Simulation summary

At the PBEsol level, La₂AsTe (R3m) shows a formation energy per atom of -1.57 eV per atom. According to PBEsol, TiAlC₂ (P4/mmm) has a formation energy per atom of -0.10 eV per atom.